{"compound": "metathesis reaction TaI₅ + AlCl₃ → TaClI₄ + AlCl₂I in the gas phase", "method": "ωB97M-V//ωB97X-D3(BJ)", "remark": "not checked against measurements", "ΔH_rxn at 298 K [kJ/mol]": -7.3, "Gibbs free energy of the products relative to the reactants at 100 °C and 1 bar [kJ/mol]": -14.6, "Gibbs free energy of the products relative to the reactants at 200 °C and 1 bar [kJ/mol]": -16.9, "Gibbs free energy of the products relative to the reactants at 300 °C and 1 bar [kJ/mol]": -19.2, "Gibbs free energy of the products relative to the reactants at 400 °C and 1 bar [kJ/mol]": -21.5}
{"compound": "the gas-phase protolysis CuCl + H2O2 → Cu(OOH) + HCl", "method": "r²SCAN-D4//ωB97X-D3(BJ)", "remark": "the same calculation in ωB97M-V missed its lab check on transition metals' reaction enthalpies", "ΔH_rxn at 298 K [kJ/mol]": 97.0}